Simulation summary

1. hexagonal close-packed Al, +4.5% shear deformation between [1-100] and [11-20]: r2SCAN meta-GGA (remark: doubtful: the differences between the cells may be largely numerical noise or rounding) D(E) averaged from about 0.2 eV below to about 0.2 eV above E_F 0.384 states/eV per atom, ⟨v_F⟩ 15.11 10⁵ m/s
2. Ru5Ni (P-6m2, No. 187): SevenNet-0 (machine-learned potential) lowest Γ-point phonon frequency excluding acoustic modes (imaginary reported as negative) 34.98 cm^-1
3. Mo3Ni2Si (Fd-3m, No. 227): GGA-PBE highest spin magnetic moment among all atomic sites 0.000 Bohr magnetons
4. VHfTaC3 (P-3m1), -1.6% uniaxial strain along [0001]: PET-OMat-S (machine-learned potential) mean atomic volume 10.8 Å³/atom